DFT results

gaseous MnF, name: manganese monofluoride / binary-encounter-Bethe (BEB) theory on Hartree-Fock orbitals with an ωB97M-V threshold (remark: not checked against measurements; Hartree-Fock's electronic state may differ from DFT's) / total electron-impact ionization cross section Q_ion(10 eV): 0.327 Å² / total electron-impact ionization cross section Q_ion(12 eV): 0.628 Å² / total electron-impact ionization cross section Q_ion(15 eV): 1.01 Å² / total electron-impact ionization cross section Q_ion(20 eV): 1.84 Å² / total electron-impact ionization cross section Q_ion(30 eV): 3.04 Å² / total electron-impact ionization cross section Q_ion(50 eV): 4.03 Å²
NH₂O⁻-mediated Si–O bond scission in aqueous Si(CH₃)₃-OSi(OH)₃ (a molecular model of a silylated oxide or low-dielectric-constant film), microsolvated by 3 extra waters, 1 mol/L etchant, associative route / LC-ωPBE-D3(BJ)/SMD//B3LYP-D4 (remark: this method missed its lab check; the change with temperature is unreliable) / log10 k (Eyring, per bond, k in s⁻¹, 80 °C, 1 M etchant): -1.3
ionizing electron collision that splits a free AlBr molecule to give Br + Al⁺ + 2e / CCSD(T)//ωB97X-D3(BJ) (remark: not checked against measurements) / thermochemical onset at 0 K: 10.43 eV
isolated neutral Cl–Cd atom pair, collision treated classically, repulsive wall only, lowest state found, as a function of relative translational energy / scalar-relativistic PBE0 (remark: not checked against measurements) / diffusion cross section at 100 eV: 4.02 Å² / diffusion cross section at 300 eV: 2.44 Å² / diffusion cross section at 1000 eV: 1.31 Å²
gas-phase dissociation Si(O)MeCl → SiMeCl + O / r²SCAN-D4//ωB97X-D3(BJ) (remark: not checked against measurements) / bond strength (BDE, 0 K): 6.30 eV
amorphous InGaZnO4 of low density (4.75 g/cm³), In atom (bonded to 5 O; 3.92 Å from the defect) at an O vacancy (charge 0; the missing O was bonded to 2 In, 1 Ga and 1 Zn; nearest metals Zn at 1.8 Å, Ga at 1.9 Å, In at 2.6 Å, In at 2.6 Å and Ga at 3.3 Å) / LAK on r²SCAN geometries (remark: such values missed their lab check, which had only other elements; a learned potential made the glass; the sign means little, as η is near 1) / QCC C_Q for In-115: -230 MHz
monoclinic hafnium(IV) oxide in P2₁/c, cobalt interstitial (Coᵢ), charge +1, spin 1, about Ci symmetry, nucleus: Hf with 7 O at 2.08 to 2.26 Å and 1 Co at 2.48 Å, 2.48 Å from the atom with the most spin, mean of 2 alike / DD-PBE0 on HSE06 geometries / site spin magnetisation (Voronoi-cell integration): -0.025 electrons
decomposition of adsorbed Al(CH₃)₃F to adsorbed Al(CH₃)₂F and adsorbed CH₃ on the Rh(111) surface / harmonic transition-state theory on rev-vdW-DF2 (remark: this method missed its lab check on barriers; the path may not begin at the reactant's pose; DFT didn't follow the whole path) / log10(k_rev/s⁻¹) at 300 °C, per site at unit coverages: -1.9